Relaxed structures from a DFT study of CF2 adsorbed on TiN(111), with a full layer of F in the places of the next N

They can include metastable forms and reference structures, such as a clean host or a free molecule. Learned potentials proposed many of the starting structures, and made any amorphous part.

A slab (CF14N36O12Ti48), relaxed in r2SCAN+rVV10 with the first 48 atoms held:
111
Lattice="10.3475 0 0 -5.1737 8.9612 0 0 0 26" pbc="T T F"
O 1.725 0 5
O 6.898 0 5
O -0.862 1.494 5
O 4.311 1.494 5
O 1.725 2.987 5
O 6.898 2.987 5
O -0.862 4.481 5
O 4.311 4.481 5
O -3.449 5.974 5
O 1.725 5.974 5
O -0.862 7.468 5
O 4.311 7.468 5
Ti 3.449 0 5.95
Ti 8.623 0 5.95
Ti 0.862 1.494 5.95
Ti 6.036 1.494 5.95
Ti -1.725 2.987 5.95
Ti 3.449 2.987 5.95
Ti 0.862 4.481 5.95
Ti 6.036 4.481 5.95
Ti -1.725 5.974 5.95
Ti 3.449 5.974 5.95
Ti -4.311 7.468 5.95
Ti 0.862 7.468 5.95
N 0 0 7.17
N 5.174 0 7.17
N 2.587 1.494 7.17
N 7.761 1.494 7.17
N 0 2.987 7.17
N 5.174 2.987 7.17
N -2.587 4.481 7.17
N 2.587 4.481 7.17
N 0 5.974 7.17
N 5.174 5.974 7.17
N -2.587 7.468 7.17
N 2.587 7.468 7.17
Ti 1.725 0 8.389
Ti 6.898 0 8.389
Ti -0.862 1.494 8.389
Ti 4.311 1.494 8.389
Ti 1.725 2.987 8.389
Ti 6.898 2.987 8.389
Ti -0.862 4.481 8.389
Ti 4.311 4.481 8.389
Ti -3.449 5.974 8.389
Ti 1.725 5.974 8.389
Ti -0.862 7.468 8.389
Ti 4.311 7.468 8.389
N 8.629 0.006 9.626
N 0.866 1.491 9.619
N 6.037 1.504 9.627
N -1.724 2.985 9.624
N 3.457 2.993 9.618
N 0.85 4.482 9.617
N 6.037 4.487 9.628
N -1.729 5.974 9.629
N 3.449 5.984 9.621
N -4.3 7.455 9.622
N 0.855 7.474 9.608
N -1.724 8.958 9.63
Ti 5.186 0.004 10.846
Ti 2.572 4.482 10.826
Ti -5.152 8.939 10.83
Ti 2.59 1.501 10.861
Ti 7.765 1.487 10.886
Ti 0.008 2.976 10.863
Ti 5.184 3.003 10.875
Ti 7.748 4.466 10.851
Ti 0.008 5.99 10.854
Ti 5.155 5.976 10.868
Ti -2.596 7.469 10.898
Ti 2.564 7.486 10.862
N 6.884 0.004 12.049
N 1.713 2.985 12.036
N 1.697 5.986 12.035
N -0.86 1.493 12.094
N 4.287 1.501 12.097
N 6.894 2.999 12.121
N -0.862 4.47 12.068
N 4.375 4.507 12.095
N 6.888 5.966 12.075
N -0.867 7.453 12.111
N 4.386 7.466 12.127
N -3.462 8.943 12.081
Ti 0.89 1.482 13.146
Ti 3.408 3.077 13.123
Ti 0.899 4.479 13.148
Ti 3.388 5.976 13.132
Ti 3.427 8.94 13.13
Ti 6.03 1.463 13.156
Ti -1.731 5.882 13.217
Ti 0.874 7.49 13.156
Ti -1.748 8.945 13.211
Ti -1.76 3.059 13.315
Ti 6.136 4.536 13.311
Ti -4.143 7.452 13.348
F 5.084 2.948 14.338
F 10.254 0.031 14.368
F 7.728 1.361 14.386
F 2.608 1.721 14.362
F 0.126 2.947 14.361
F 2.57 4.513 14.421
F 0.051 6.003 14.381
F 4.922 5.954 14.409
F 2.57 7.471 14.401
F -0.003 8.954 14.416
F -3.135 6.132 14.577
F -2.863 8.376 14.691
C -2.132 3.98 15.052
F 6.938 4.017 15.57
F -1.357 4.384 16.046

A slab (CF14N36O12Ti48), relaxed in r2SCAN+rVV10 with the first 48 atoms held:
111
Lattice="10.3475 0 0 -5.1737 8.9612 0 0 0 26" pbc="T T F"
O 1.725 0 5
O 6.898 0 5
O -0.862 1.494 5
O 4.311 1.494 5
O 1.725 2.987 5
O 6.898 2.987 5
O -0.862 4.481 5
O 4.311 4.481 5
O -3.449 5.974 5
O 1.725 5.974 5
O -0.862 7.468 5
O 4.311 7.468 5
Ti 3.449 0 5.95
Ti 8.623 0 5.95
Ti 0.862 1.494 5.95
Ti 6.036 1.494 5.95
Ti -1.725 2.987 5.95
Ti 3.449 2.987 5.95
Ti 0.862 4.481 5.95
Ti 6.036 4.481 5.95
Ti -1.725 5.974 5.95
Ti 3.449 5.974 5.95
Ti -4.311 7.468 5.95
Ti 0.862 7.468 5.95
N 0 0 7.17
N 5.174 0 7.17
N 2.587 1.494 7.17
N 7.761 1.494 7.17
N 0 2.987 7.17
N 5.174 2.987 7.17
N -2.587 4.481 7.17
N 2.587 4.481 7.17
N 0 5.974 7.17
N 5.174 5.974 7.17
N -2.587 7.468 7.17
N 2.587 7.468 7.17
Ti 1.725 0 8.389
Ti 6.898 0 8.389
Ti -0.862 1.494 8.389
Ti 4.311 1.494 8.389
Ti 1.725 2.987 8.389
Ti 6.898 2.987 8.389
Ti -0.862 4.481 8.389
Ti 4.311 4.481 8.389
Ti -3.449 5.974 8.389
Ti 1.725 5.974 8.389
Ti -0.862 7.468 8.389
Ti 4.311 7.468 8.389
N 3.455 0.001 9.625
N 8.626 0.005 9.635
N 0.861 1.5 9.625
N 6.036 1.494 9.617
N -1.719 2.988 9.625
N 3.452 2.992 9.636
N 0.863 4.481 9.617
N 6.034 4.487 9.625
N -1.722 5.979 9.635
N 3.455 5.975 9.625
N -4.311 7.468 9.617
N 0.86 7.474 9.625
Ti 5.182 0.015 10.873
Ti 2.579 1.481 10.868
Ti 7.747 1.507 10.873
Ti 0.008 3.002 10.873
Ti 5.192 2.982 10.871
Ti 2.573 4.494 10.872
Ti 7.753 4.468 10.867
Ti 0.018 5.969 10.873
Ti 5.182 5.989 10.873
Ti -2.601 7.482 10.871
Ti 2.579 7.455 10.867
Ti -5.155 8.956 10.871
N 1.724 0 12.028
N 6.898 2.983 12.028
N 1.722 5.972 12.029
N 6.887 0.006 12.096
N -0.857 1.504 12.115
N 4.322 1.487 12.096
N 1.714 2.993 12.096
N -0.851 4.474 12.096
N 4.317 4.491 12.115
N 6.886 5.98 12.096
N -0.856 7.478 12.115
N 4.322 7.461 12.097
Ti 3.385 0.024 13.181
Ti 0.915 1.45 13.181
Ti 6.064 1.545 13.179
Ti 3.438 2.967 13.173
Ti 8.559 3.014 13.181
Ti 6.092 4.433 13.179
Ti 0.892 4.531 13.179
Ti -1.737 5.953 13.172
Ti 3.38 5.999 13.18
Ti 0.917 7.425 13.182
Ti -4.279 7.523 13.176
Ti 3.437 8.94 13.171
F 5.177 5.979 14.35
F 5.176 0.005 14.352
F 10.329 0.009 14.435
F 7.78 1.484 14.433
F 0.002 2.992 14.352
F 5.156 3.001 14.437
F 2.607 4.47 14.434
F -0.02 5.986 14.433
F -2.569 7.456 14.436
F 2.599 1.515 14.479
F -2.576 4.503 14.482
F 2.601 7.491 14.479
F 5.898 4.99 16.941
F 5.917 7.056 16.915
C 5.118 6.032 17.059

A slab (F12N36O12Ti48), relaxed in r2SCAN+rVV10 with the first 48 atoms held:
108
Lattice="10.3475 0 0 -5.1737 8.9612 0 0 0 26" pbc="T T F"
O 1.725 0 5
O 6.898 0 5
O -0.862 1.494 5
O 4.311 1.494 5
O 1.725 2.987 5
O 6.898 2.987 5
O -0.862 4.481 5
O 4.311 4.481 5
O -3.449 5.974 5
O 1.725 5.974 5
O -0.862 7.468 5
O 4.311 7.468 5
Ti 3.449 0 5.95
Ti 8.623 0 5.95
Ti 0.862 1.494 5.95
Ti 6.036 1.494 5.95
Ti -1.725 2.987 5.95
Ti 3.449 2.987 5.95
Ti 0.862 4.481 5.95
Ti 6.036 4.481 5.95
Ti -1.725 5.974 5.95
Ti 3.449 5.974 5.95
Ti -4.311 7.468 5.95
Ti 0.862 7.468 5.95
N 0 0 7.17
N 5.174 0 7.17
N 2.587 1.494 7.17
N 7.761 1.494 7.17
N 0 2.987 7.17
N 5.174 2.987 7.17
N -2.587 4.481 7.17
N 2.587 4.481 7.17
N 0 5.974 7.17
N 5.174 5.974 7.17
N -2.587 7.468 7.17
N 2.587 7.468 7.17
Ti 1.725 0 8.389
Ti 6.898 0 8.389
Ti -0.862 1.494 8.389
Ti 4.311 1.494 8.389
Ti 1.725 2.987 8.389
Ti 6.898 2.987 8.389
Ti -0.862 4.481 8.389
Ti 4.311 4.481 8.389
Ti -3.449 5.974 8.389
Ti 1.725 5.974 8.389
Ti -0.862 7.468 8.389
Ti 4.311 7.468 8.389
N 3.45 0.001 9.618
N 8.621 0.006 9.625
N 0.865 1.498 9.635
N 6.042 1.495 9.625
N -1.724 2.988 9.618
N 3.447 2.993 9.625
N 0.868 4.482 9.625
N 6.038 4.485 9.635
N -1.726 5.98 9.625
N 3.449 5.975 9.618
N -4.306 7.469 9.625
N 0.865 7.472 9.635
Ti 5.161 0.014 10.873
Ti 2.604 1.488 10.872
Ti 7.769 1.507 10.873
Ti -0.013 3.001 10.873
Ti 5.167 2.976 10.868
Ti -2.569 4.476 10.873
Ti 2.595 4.494 10.874
Ti -0.007 5.963 10.868
Ti 5.161 5.988 10.872
Ti -2.579 7.481 10.874
Ti 2.605 7.463 10.873
Ti 5.166 8.949 10.868
N 4.31 1.492 12.034
N -0.864 4.479 12.034
N 4.31 7.465 12.033
N 6.904 0.01 12.114
N 9.475 1.499 12.094
N 1.73 2.997 12.114
N 6.909 2.981 12.095
N 4.301 4.487 12.094
N -3.443 5.984 12.114
N 1.735 5.968 12.095
N -0.873 7.474 12.094
N -3.439 8.955 12.095
Ti 3.477 0.047 13.177
Ti 0.851 1.474 13.171
Ti 5.975 1.519 13.18
Ti 3.5 2.946 13.18
Ti -1.697 3.034 13.177
Ti 0.801 4.506 13.18
Ti 6.024 4.461 13.171
Ti -1.673 5.933 13.18
Ti 3.477 6.021 13.177
Ti 0.85 7.448 13.171
Ti 5.975 7.493 13.18
Ti 3.501 8.921 13.18
F 2.57 1.504 14.434
F 7.764 1.498 14.356
F 0.018 2.979 14.433
F 2.59 4.485 14.356
F 7.744 4.491 14.433
F 5.192 5.966 14.434
F -2.584 7.472 14.356
F 2.57 7.479 14.433
F 0.018 8.953 14.433
F 0.012 0.021 14.478
F 5.186 3.008 14.478
F 0.012 5.996 14.479

A slab (CF14N36O12Ti48), relaxed in rev-vdW-DF2 with the first 48 atoms held:
111
Lattice="10.362 0 0 -5.181 8.9737 0 0 0 26.0364" pbc="T T F"
O 1.727 0 5.007
O 6.908 0 5.007
O -0.863 1.496 5.007
O 4.317 1.496 5.007
O 1.727 2.991 5.007
O 6.908 2.991 5.007
O -0.863 4.487 5.007
O 4.317 4.487 5.007
O -3.454 5.982 5.007
O 1.727 5.982 5.007
O -0.863 7.479 5.007
O 4.317 7.479 5.007
Ti 3.454 0 5.958
Ti 8.635 0 5.958
Ti 0.863 1.496 5.958
Ti 6.045 1.496 5.958
Ti -1.727 2.991 5.958
Ti 3.454 2.991 5.958
Ti 0.863 4.487 5.958
Ti 6.045 4.487 5.958
Ti -1.727 5.982 5.958
Ti 3.454 5.982 5.958
Ti -4.317 7.479 5.958
Ti 0.863 7.479 5.958
N 0 0 7.18
N 5.181 0 7.18
N 2.591 1.496 7.18
N 7.772 1.496 7.18
N 0 2.991 7.18
N 5.181 2.991 7.18
N -2.591 4.487 7.18
N 2.591 4.487 7.18
N 0 5.982 7.18
N 5.181 5.982 7.18
N -2.591 7.479 7.18
N 2.591 7.479 7.18
Ti 1.727 0 8.401
Ti 6.908 0 8.401
Ti -0.863 1.496 8.401
Ti 4.317 1.496 8.401
Ti 1.727 2.991 8.401
Ti 6.908 2.991 8.401
Ti -0.863 4.487 8.401
Ti 4.317 4.487 8.401
Ti -3.454 5.982 8.401
Ti 1.727 5.982 8.401
Ti -0.863 7.479 8.401
Ti 4.317 7.479 8.401
N 8.627 0.004 9.639
N 0.861 1.504 9.642
N 6.046 1.494 9.629
N -1.717 3.001 9.637
N 3.454 2.999 9.64
N 0.864 4.489 9.642
N 6.047 4.497 9.64
N -1.721 5.988 9.648
N 3.442 5.981 9.635
N -4.312 7.477 9.629
N -1.72 8.964 9.629
N 0.86 7.477 9.65
Ti 5.175 0.009 10.89
Ti 2.607 1.477 10.851
Ti 7.768 1.521 10.86
Ti 0.003 3.006 10.897
Ti 5.195 2.986 10.875
Ti 2.578 4.495 10.897
Ti 7.772 4.484 10.876
Ti 0.006 5.968 10.906
Ti 5.162 6 10.858
Ti -2.592 7.489 10.894
Ti 2.596 7.476 10.879
Ti 5.178 8.957 10.87
N 4.294 7.472 12.047
N 4.327 1.483 12.056
N 9.488 1.501 12.105
N 1.723 3 12.121
N 6.927 3.008 12.058
N -0.851 4.496 12.113
N 4.318 4.5 12.101
N -3.415 5.998 12.137
N 1.715 5.974 12.122
N -0.872 7.493 12.125
N -3.446 8.96 12.059
N 1.7 8.952 12.138
Ti 3.429 0.054 13.203
Ti 0.888 1.441 13.163
Ti 6.04 1.563 13.16
Ti 3.491 2.945 13.163
Ti -1.747 3.031 13.19
Ti 6.066 4.479 13.174
Ti 3.445 6.023 13.188
Ti 5.978 7.508 13.161
Ti 3.462 8.944 13.176
Ti 0.843 4.514 13.344
Ti -1.62 5.986 13.305
Ti 0.807 7.399 13.299
F 5.212 0.216 14.406
F 7.768 1.499 14.402
F -0.049 2.797 14.399
F 2.782 4.44 14.392
F 5.186 5.988 14.417
F -2.786 7.561 14.391
F 10.337 0.007 14.457
F 2.572 1.532 14.475
F 5.193 3.023 14.453
F 7.731 4.503 14.487
F 2.601 7.518 14.484
F -0.554 6.947 14.769
C 0.515 5.069 15.408
F -0.471 4.674 16.191
F 1.342 5.749 16.179

A slab (CF14N36O12Ti48), relaxed in vdW-DF2 with the first 48 atoms held:
111
Lattice="10.6041 0 0 -5.3021 9.1834 0 0 0 26.6448" pbc="T T F"
O 1.768 0 5.124
O 7.069 0 5.124
O -0.883 1.531 5.124
O 4.418 1.531 5.124
O 1.768 3.061 5.124
O 7.069 3.061 5.124
O -0.883 4.592 5.124
O 4.418 4.592 5.124
O -3.535 6.122 5.124
O 1.768 6.122 5.124
O -0.883 7.653 5.124
O 4.418 7.653 5.124
Ti 3.534 0 6.098
Ti 8.837 0 6.098
Ti 0.883 1.531 6.098
Ti 6.186 1.531 6.098
Ti -1.768 3.061 6.098
Ti 3.534 3.061 6.098
Ti 0.883 4.592 6.098
Ti 6.186 4.592 6.098
Ti -1.768 6.122 6.098
Ti 3.534 6.122 6.098
Ti -4.418 7.653 6.098
Ti 0.883 7.653 6.098
N 0 0 7.348
N 5.302 0 7.348
N 2.651 1.531 7.348
N 7.953 1.531 7.348
N 0 3.061 7.348
N 5.302 3.061 7.348
N -2.651 4.592 7.348
N 2.651 4.592 7.348
N 0 6.122 7.348
N 5.302 6.122 7.348
N -2.651 7.653 7.348
N 2.651 7.653 7.348
Ti 1.768 0 8.597
Ti 7.069 0 8.597
Ti -0.883 1.531 8.597
Ti 4.418 1.531 8.597
Ti 1.768 3.061 8.597
Ti 7.069 3.061 8.597
Ti -0.883 4.592 8.597
Ti 4.418 4.592 8.597
Ti -3.535 6.122 8.597
Ti 1.768 6.122 8.597
Ti -0.883 7.653 8.597
Ti 4.418 7.653 8.597
N 8.83 0.004 9.859
N 0.88 1.537 9.862
N 6.185 1.53 9.85
N -1.755 3.077 9.859
N 3.535 3.068 9.86
N 0.885 4.592 9.864
N 6.188 4.601 9.859
N -1.761 6.126 9.872
N 3.515 6.122 9.857
N 0.879 7.65 9.873
N -4.414 7.653 9.85
N -1.757 9.169 9.853
Ti 2.667 1.509 11.072
Ti 7.952 1.561 11.085
Ti 5.319 3.059 11.137
Ti 7.942 4.592 11.133
Ti 0.007 6.102 11.148
Ti 5.274 6.14 11.082
Ti 2.658 7.662 11.137
Ti 5.296 9.167 11.133
Ti 5.303 0.009 11.155
Ti 0.011 3.074 11.157
Ti 2.636 4.595 11.158
Ti -2.656 7.659 11.158
N 4.427 1.522 12.343
N 7.085 3.079 12.345
N 4.396 7.649 12.339
N -3.53 9.173 12.342
N 9.712 1.531 12.381
N 1.759 3.074 12.402
N -0.874 4.6 12.411
N 4.422 4.601 12.377
N -3.492 6.133 12.413
N 1.758 6.116 12.419
N -0.893 7.669 12.414
N 1.74 9.156 12.412
Ti 3.496 0.069 13.512
Ti 0.926 1.485 13.464
Ti 6.206 1.582 13.458
Ti 3.551 3.007 13.464
Ti 8.813 3.079 13.486
Ti 6.202 4.607 13.474
Ti 3.543 6.152 13.485
Ti 6.126 7.658 13.459
Ti 3.521 9.172 13.475
Ti -1.619 6.136 13.644
Ti 0.799 7.543 13.636
Ti 0.85 4.644 13.689
F 10.58 0 14.738
F 5.325 0.219 14.706
F 7.949 1.532 14.731
F -0.057 2.864 14.7
F 5.317 3.087 14.735
F 2.848 4.549 14.699
F 5.309 6.127 14.742
F -2.846 7.741 14.699
F 2.629 1.572 14.802
F 7.925 4.602 14.781
F 2.66 7.68 14.779
F -0.569 7.118 15.137
C 0.549 5.148 15.804
F -0.448 4.742 16.596
F 1.384 5.838 16.587
